Computed values

Substitutional tellurium paired with substitutional sulfur in c-Si (defect charge 0, point group C3v) was studied in r2SCAN, where its average S–Si bond length (3 bonds of the defect S, 64-site supercell, single k-point) equals 2.314 Å and its net integrated spin magnetization equals 0 μB.